Relaxed structures from a DFT study of Nb on Si's site at the perfect screw dislocation in SiC (F-43m)

They can include metastable forms and reference structures, such as a clean host or a free molecule. Learned potentials proposed many of the starting structures, and made any amorphous part.

The defect in the dipole's cell (C288NbSi287, net moment 1 μB), relaxed in r2SCAN:
576
Lattice="16.3671 -15.1168 1.5399 15.8743 15.1168 -1.5401 0 0 12.3218" pbc="T T T"
Si 23.163 7.871 -0.745
C 10.638 7.19 -0.569
C 21.374 7.273 -0.585
Si 10.64 5.306 -0.519
Si 12.418 7.835 -0.464
Si 19.555 10.426 -0.459
C 14.237 4.708 -0.383
C 19.588 4.755 -0.437
Si 16.015 5.351 -0.372
C 16.007 7.241 -0.393
Si 17.79 7.891 -0.435
C 12.418 9.718 -0.434
C 17.773 9.778 -0.398
Si 14.19 10.373 -0.359
Si 14.264 2.819 -0.273
C 14.171 12.255 -0.249
Si 15.935 12.913 -0.219
C 10.924 -0.391 0.05
Si 31.339 0.311 0.022
Si 23.101 0.417 -0.032
C 15.879 14.797 -0.025
Si 4.421 0.37 0.07
C 19.771 -2.813 0.31
Si 10.878 -2.28 0.298
C 4.372 2.25 0.3
Si 27.686 2.784 0.327
Si 21.544 -2.16 0.367
C 25.906 2.119 0.415
C 9.13 -2.989 0.525
Si 6.145 2.869 0.505
Si 9.098 -4.817 0.603
C 6.141 4.755 0.583
C 23.397 -5.344 0.668
Si 24.068 5.346 0.695
C 24.073 7.232 0.74
C 7.289 -5.362 0.842
Si 7.934 5.341 0.815
C 7.938 7.23 0.77
Si 25.181 -4.739 0.911
C 22.265 4.782 0.921
Si 9.732 7.831 0.926
C 25.164 -2.817 0.99
Si 22.261 2.922 0.996
Si 20.472 7.905 0.987
C 20.463 9.796 1.035
Si 5.423 -2.136 1.146
C 8.271 -0.461 1.123
C 9.804 2.145 1.075
C 11.551 4.685 1.066
Si 13.33 5.327 1.131
Si 18.692 5.378 1.11
C 13.321 7.214 1.09
C 18.687 7.266 1.084
Si 15.1 7.862 1.132
Si 11.514 10.348 1.091
C 3.651 -2.799 1.202
Si 26.952 -2.247 1.216
C 20.496 2.246 1.211
Si 11.575 2.795 1.178
C 16.915 4.73 1.172
C 15.09 9.748 1.169
Si 16.866 10.398 1.17
C 15.166 2.192 1.305
Si 16.935 2.841 1.28
C 16.837 12.283 1.285
Si 20.488 0.355 1.449
C 26.849 -0.372 1.46
C 18.754 -0.3 1.533
Si 9.947 0.266 1.463
Si 15.227 0.304 1.51
Si 28.652 0.286 1.549
C 13.474 -0.351 1.557
C 5.317 -0.256 1.578
Si 1.75 0.34 1.552
Si 13.52 -2.237 1.748
C 15.408 -12.919 1.752
Si 17.174 -12.265 1.775
C 17.084 -2.836 1.768
Si 18.85 -2.181 1.783
C 28.598 2.166 1.814
Si 3.472 2.875 1.842
C 17.152 -10.379 1.881
Si 13.574 -9.793 1.919
Si 18.927 -9.734 1.942
Si 15.345 -7.258 1.921
C 15.336 -5.371 1.884
Si 17.111 -4.722 1.882
C 11.756 -2.888 1.853
C 11.792 -10.439 1.984
C 13.566 -7.905 1.957
C 18.922 -7.846 1.968
C 20.704 -5.318 2.016
Si 11.766 -4.773 1.959
Si 8.182 -2.249 2.011
Si 9.99 -7.285 2.123
Si 20.703 -7.208 2.064
C 9.988 -5.406 2.123
Si 22.495 -4.694 2.145
C 22.505 -2.794 2.05
Si 6.997 0.445 2.107
C 7.052 2.309 2.098
Si 24.981 2.805 2.098
C 24.982 4.696 2.164
Si 23.164 7.879 2.332
Si 6.381 -4.696 2.445
C 8.855 4.698 2.429
C 26.103 -5.406 2.466
C 6.387 -2.794 2.54
Si 23.119 0.444 2.484
C 23.175 2.308 2.494
Si 8.857 2.805 2.494
Si 21.369 5.391 2.501
C 10.631 7.207 2.51
C 21.374 7.275 2.491
Si 24.3 -2.246 2.579
C 19.589 4.755 2.639
Si 10.641 5.317 2.56
Si 12.414 7.84 2.608
Si 17.785 7.886 2.638
C 12.41 9.725 2.645
Si 19.552 10.419 2.62
C 27.874 -2.886 2.738
Si 19.601 2.87 2.748
C 14.232 4.701 2.697
Si 16.011 5.347 2.698
C 16.002 7.235 2.655
C 17.771 9.772 2.682
Si 14.186 10.375 2.714
Si 2.728 -2.175 2.809
Si 29.637 -2.231 2.845
C 12.481 2.16 2.781
C 17.836 2.214 2.836
Si 14.256 2.811 2.808
C 14.162 12.259 2.83
Si 15.93 12.914 2.863
C 21.439 -0.258 3.014
C 29.592 -0.347 3.037
Si 12.535 0.277 3.046
Si 17.877 0.33 3.039
C 10.732 -0.376 3.135
C 2.629 -0.293 3.059
C 16.128 -0.324 3.078
Si 26.067 0.269 3.13
Si 31.344 0.31 3.083
Si 4.363 0.359 3.143
C 15.865 14.798 3.06
C 18.074 -12.891 3.292
Si 14.499 -12.299 3.325
C 14.421 -2.867 3.304
Si 16.183 -2.21 3.273
C 14.476 -10.41 3.435
Si 16.252 -9.761 3.43
C 18.015 -5.339 3.449
Si 14.44 -4.752 3.416
C 19.771 -2.802 3.39
Si 10.835 -2.252 3.377
Si 21.542 -2.138 3.446
C 4.369 2.25 3.381
Si 27.696 2.8 3.417
C 19.825 -10.358 3.489
C 16.244 -7.874 3.462
Si 12.671 -7.284 3.515
Si 18.022 -7.227 3.491
C 12.667 -5.4 3.485
Si 19.795 -4.693 3.511
C 24.391 -0.46 3.47
C 25.925 2.147 3.519
Si 10.895 -9.805 3.57
Si 21.603 -9.727 3.628
C 10.892 -7.923 3.618
C 21.602 -7.845 3.636
C 9.047 -2.819 3.601
Si 6.132 2.922 3.595
C 23.402 -5.362 3.747
Si 9.068 -4.743 3.68
C 6.134 4.783 3.671
Si 23.391 -7.246 3.793
Si 24.062 5.34 3.774
C 7.93 7.233 3.848
C 24.067 7.229 3.816
C 7.283 -5.345 3.923
Si 7.933 5.345 3.895
Si 25.211 -4.815 3.985
C 22.267 4.754 4.008
Si 9.716 7.831 4.014
C 25.246 -2.988 4.065
Si 22.271 2.868 4.087
C 11.543 4.674 4.146
Si 20.476 7.903 4.062
C 20.458 9.789 4.115
Si 5.423 -2.159 4.224
C 9.784 2.117 4.178
C 16.92 4.711 4.237
Si 13.325 5.321 4.208
Si 18.693 5.374 4.185
C 13.316 7.212 4.166
C 18.701 7.262 4.152
Si 15.101 7.863 4.178
C 15.091 9.748 4.246
Si 11.51 10.347 4.179
Si 16.869 10.4 4.247
C 3.65 -2.812 4.281
Si 26.995 -2.276 4.293
C 20.497 2.247 4.292
Si 11.563 2.779 4.264
C 15.165 2.188 4.381
Si 16.936 2.831 4.352
C 16.84 12.286 4.363
C 27.042 -0.389 4.543
Si 20.545 0.366 4.522
C 13.472 -0.356 4.605
C 5.258 -0.292 4.635
C 18.783 -0.29 4.61
Si 1.748 0.339 4.643
Si 15.222 0.3 4.572
Si 28.736 0.285 4.629
Si 6.977 0.416 4.623
Si 9.9 0.24 4.721
C 15.408 -12.921 4.828
Si 13.515 -2.242 4.816
Si 17.174 -12.268 4.852
C 11.751 -2.895 4.91
C 17.087 -2.832 4.851
Si 18.855 -2.173 4.865
C 28.618 2.168 4.892
Si 3.471 2.875 4.926
C 17.152 -10.381 4.96
Si 13.577 -9.788 5.001
Si 18.927 -9.736 5.022
C 13.569 -7.901 5.04
C 18.921 -7.85 5.048
Si 15.347 -7.256 5.003
C 15.338 -5.369 4.967
Si 11.764 -4.778 5.027
Si 17.113 -4.72 4.964
C 11.798 -10.429 5.069
Si 20.702 -7.216 5.142
C 20.698 -5.329 5.094
C 22.487 -2.822 5.109
C 24.384 -0.47 5.144
Si 9.986 -7.288 5.185
C 9.984 -5.408 5.172
Si 22.485 -4.71 5.217
C 7.038 2.238 5.155
Si 24.961 2.8 5.18
C 24.971 4.694 5.246
Si 8.175 -2.301 5.268
Si 23.16 7.871 5.414
Si 6.372 -4.709 5.532
Si 24.294 -2.299 5.483
C 8.84 4.686 5.507
C 26.098 -5.406 5.576
C 6.369 -2.822 5.642
C 8.263 -0.472 5.608
C 23.164 2.241 5.597
Si 8.833 2.792 5.572
Si 10.628 5.3 5.637
Si 21.364 5.394 5.573
C 10.604 7.186 5.574
C 16.071 7.195 5.642
C 21.368 7.274 5.569
C 19.584 4.756 5.721
Si 12.369 7.833 5.662
Si 17.814 7.894 5.701
C 12.415 9.718 5.724
Si 19.559 10.428 5.699
C 27.869 -2.89 5.84
Si 19.598 2.871 5.827
C 14.234 4.702 5.777
Si 16.025 5.316 5.764
C 17.776 9.78 5.761
Si 14.186 10.394 5.781
Si 2.733 -2.17 5.888
Si 29.63 -2.225 5.932
C 12.497 2.159 5.862
C 17.83 2.219 5.918
Si 14.263 2.811 5.886
C 14.165 12.272 5.903
Si 15.936 12.917 5.941
Si 26.022 0.244 6.032
C 2.659 -0.286 6.144
C 21.381 -0.292 6.118
C 29.589 -0.345 6.146
Si 12.617 0.274 6.123
Si 17.872 0.333 6.111
Si 23.101 0.418 6.13
C 15.879 14.801 6.136
C 10.922 -0.394 6.211
C 16.114 -0.323 6.154
Si 31.34 0.31 6.181
Si 4.42 0.368 6.231
C 18.072 -12.891 6.374
Si 14.508 -12.293 6.406
C 14.411 -2.862 6.384
Si 16.177 -2.209 6.352
C 14.481 -10.408 6.515
Si 16.255 -9.76 6.51
C 16.246 -7.874 6.543
C 18.015 -5.342 6.53
Si 14.435 -4.749 6.496
C 19.771 -2.812 6.471
Si 10.878 -2.283 6.458
Si 21.544 -2.159 6.529
C 4.371 2.248 6.461
Si 27.686 2.784 6.487
C 19.825 -10.357 6.571
Si 12.666 -7.28 6.596
Si 18.023 -7.228 6.571
C 12.659 -5.393 6.566
Si 19.795 -4.699 6.591
C 25.906 2.119 6.576
Si 10.888 -9.802 6.651
Si 21.602 -9.72 6.719
C 10.882 -7.911 6.699
C 21.603 -7.838 6.722
C 9.129 -2.991 6.685
Si 6.143 2.867 6.666
C 6.138 4.754 6.745
C 23.398 -5.345 6.828
Si 9.098 -4.818 6.763
Si 23.394 -7.238 6.877
Si 24.066 5.346 6.856
C 7.932 7.227 6.932
C 24.069 7.233 6.901
C 7.287 -5.362 7.002
Si 7.93 5.338 6.976
Si 25.182 -4.741 7.07
C 22.262 4.783 7.082
Si 9.721 7.829 7.085
Si 20.477 7.907 7.146
C 25.166 -2.818 7.151
C 9.796 2.135 7.236
Si 22.259 2.923 7.158
C 11.528 4.661 7.226
C 13.152 7.159 7.228
C 18.69 7.27 7.242
C 20.465 9.798 7.195
Si 5.424 -2.135 7.306
C 8.268 -0.465 7.283
Si 11.564 2.779 7.338
C 16.914 4.729 7.333
Si 13.3 5.286 7.288
Si 18.693 5.38 7.27
Nb 15.075 7.831 7.321
C 15.09 9.886 7.342
Si 11.513 10.349 7.251
Si 16.886 10.428 7.327
C 3.652 -2.798 7.364
Si 26.954 -2.248 7.375
C 20.494 2.249 7.373
Si 16.935 2.838 7.441
C 16.848 12.306 7.449
C 15.166 2.19 7.466
C 26.851 -0.373 7.619
Si 9.944 0.26 7.624
Si 20.487 0.357 7.611
C 13.474 -0.353 7.718
C 5.317 -0.256 7.739
C 18.753 -0.296 7.694
Si 1.751 0.343 7.713
Si 15.226 0.302 7.671
Si 28.654 0.285 7.707
C 15.408 -12.92 7.912
Si 17.174 -12.265 7.935
C 17.084 -2.835 7.929
Si 13.52 -2.238 7.909
Si 18.85 -2.179 7.944
C 17.153 -10.379 8.041
C 15.336 -5.371 8.045
Si 17.111 -4.722 8.043
C 11.756 -2.889 8.014
C 28.599 2.166 7.973
Si 3.472 2.876 8.004
C 11.792 -10.439 8.144
Si 13.574 -9.793 8.079
Si 18.927 -9.734 8.103
C 13.566 -7.905 8.118
C 18.923 -7.846 8.129
Si 15.345 -7.258 8.082
Si 11.766 -4.773 8.12
Si 20.705 -7.208 8.225
C 20.705 -5.319 8.177
C 22.506 -2.794 8.211
Si 8.182 -2.251 8.172
Si 9.988 -7.285 8.284
C 9.987 -5.407 8.284
Si 22.496 -4.695 8.306
Si 6.996 0.443 8.268
C 7.049 2.308 8.259
Si 24.981 2.805 8.258
C 24.981 4.696 8.324
Si 23.163 7.88 8.494
C 26.103 -5.409 8.628
Si 6.383 -4.695 8.605
Si 23.119 0.444 8.645
C 8.85 4.695 8.591
C 6.388 -2.793 8.7
Si 24.301 -2.248 8.741
C 23.175 2.308 8.655
Si 8.854 2.801 8.656
Si 10.633 5.31 8.725
Si 21.368 5.393 8.664
C 10.608 7.203 8.683
C 21.371 7.277 8.656
C 19.586 4.759 8.803
Si 12.377 7.843 8.794
Si 17.833 7.895 8.82
C 12.408 9.727 8.809
C 17.776 9.78 8.843
Si 19.559 10.426 8.782
C 27.875 -2.886 8.899
C 12.48 2.157 8.942
Si 19.599 2.873 8.911
C 14.232 4.702 8.857
Si 16.026 5.313 8.885
Si 14.175 10.411 8.901
Si 2.737 -2.163 8.971
Si 29.635 -2.225 9.007
C 17.833 2.22 9.002
Si 14.255 2.806 8.97
C 16.095 7.192 8.957
C 14.154 12.285 9.007
Si 15.93 12.924 9.027
C 2.633 -0.285 9.22
C 16.128 -0.323 9.239
C 21.439 -0.258 9.174
C 29.592 -0.343 9.197
Si 12.534 0.275 9.208
Si 17.876 0.333 9.202
Si 31.345 0.313 9.244
C 15.866 14.805 9.222
C 10.731 -0.377 9.296
Si 26.069 0.268 9.291
Si 4.366 0.364 9.304
Si 16.183 -2.21 9.434
C 18.074 -12.889 9.453
Si 14.5 -12.298 9.485
C 14.421 -2.866 9.465
C 19.771 -2.801 9.55
Si 10.835 -2.253 9.539
C 4.37 2.253 9.542
C 14.476 -10.41 9.595
Si 16.252 -9.761 9.59
C 16.244 -7.873 9.623
C 12.667 -5.4 9.646
C 18.015 -5.339 9.61
Si 14.44 -4.752 9.577
Si 21.543 -2.138 9.607
C 24.392 -0.461 9.63
Si 27.697 2.799 9.578
C 19.825 -10.357 9.651
Si 10.895 -9.806 9.731
Si 12.671 -7.284 9.676
Si 18.023 -7.227 9.652
Si 19.796 -4.693 9.671
C 25.925 2.146 9.679
Si 21.603 -9.727 9.79
C 10.891 -7.924 9.779
C 21.602 -7.846 9.799
Si 9.068 -4.742 9.841
C 9.047 -2.819 9.762
Si 6.133 2.924 9.757
C 6.134 4.784 9.833
C 23.402 -5.363 9.909
Si 24.062 5.34 9.935
Si 23.392 -7.247 9.958
C 7.932 7.232 10.018
C 24.067 7.23 9.978
C 7.283 -5.345 10.084
Si 25.212 -4.817 10.149
Si 7.934 5.346 10.06
C 25.248 -2.99 10.227
Si 22.271 2.867 10.247
C 22.267 4.754 10.169
Si 9.719 7.832 10.194
Si 20.482 7.906 10.236
C 9.785 2.117 10.339
C 11.545 4.675 10.306
C 13.321 7.212 10.327
C 18.71 7.266 10.341
C 20.46 9.792 10.279
Si 11.509 10.346 10.349
C 3.654 -2.806 10.442
Si 5.427 -2.155 10.384
Si 11.565 2.779 10.426
C 16.921 4.714 10.428
Si 13.327 5.321 10.374
Si 18.696 5.377 10.356
Si 15.102 7.867 10.41
C 15.091 9.752 10.411
Si 16.87 10.404 10.411
Si 26.997 -2.278 10.456
C 15.166 2.19 10.544
C 20.497 2.247 10.453
Si 16.937 2.833 10.527
C 16.841 12.289 10.524
C 27.044 -0.391 10.705
Si 15.222 0.301 10.734
Si 20.545 0.366 10.683
C 13.472 -0.355 10.767
C 5.26 -0.288 10.796
C 18.783 -0.29 10.771
Si 1.749 0.344 10.804
Si 28.737 0.284 10.793
Si 6.98 0.418 10.785
Si 9.901 0.241 10.883
C 15.408 -12.919 10.989
Si 17.174 -12.266 11.014
C 17.087 -2.832 11.012
Si 13.515 -2.241 10.978
Si 18.855 -2.173 11.026
C 17.152 -10.38 11.121
C 15.338 -5.368 11.127
Si 17.113 -4.72 11.125
C 11.751 -2.895 11.072
C 28.618 2.167 11.053
Si 3.471 2.877 11.087
C 11.798 -10.43 11.229
Si 13.577 -9.788 11.162
Si 18.927 -9.735 11.183
C 13.569 -7.901 11.2
C 18.921 -7.85 11.209
Si 15.347 -7.256 11.164
Si 11.764 -4.777 11.189
Si 9.986 -7.288 11.346
Si 20.702 -7.215 11.304
C 9.984 -5.408 11.333
C 20.698 -5.329 11.254
C 22.487 -2.823 11.269
C 24.384 -0.47 11.305
C 7.042 2.241 11.317
Si 24.962 2.799 11.34
Si 22.485 -4.71 11.378
Si 8.176 -2.3 11.429
C 24.971 4.694 11.406
Si 24.294 -2.3 11.644
C 26.098 -5.406 11.741
Si 6.373 -4.707 11.695
Si 8.838 2.797 11.734
C 8.848 4.691 11.669
Si 21.367 5.394 11.736
C 6.37 -2.82 11.803
C 8.264 -0.47 11.77
C 23.165 2.24 11.757
C 27.868 -2.89 12.006
Si 2.734 -2.167 12.049
C 12.5 2.164 12.024
Si 19.599 2.869 11.99
Si 29.629 -2.222 12.108
C 17.833 2.215 12.084
Si 26.022 0.243 12.193
C 2.66 -0.285 12.304
C 16.114 -0.322 12.316
C 21.381 -0.293 12.278
C 29.587 -0.343 12.316
Si 12.618 0.278 12.285
Si 17.873 0.331 12.273
C 18.072 -12.888 12.536
C 14.411 -2.862 12.545
Si 16.177 -2.208 12.513
Si 14.508 -12.293 12.567
C 14.481 -10.408 12.676
C 19.825 -10.355 12.733
Si 16.255 -9.76 12.671
C 16.245 -7.874 12.703
Si 18.022 -7.228 12.732
C 12.659 -5.393 12.727
C 18.015 -5.342 12.691
Si 14.435 -4.749 12.657
Si 10.888 -9.803 12.812
Si 12.667 -7.28 12.756
Si 19.795 -4.699 12.751
Si 21.602 -9.719 12.881
C 10.883 -7.912 12.859
C 21.602 -7.837 12.884
Si 23.393 -7.237 13.041
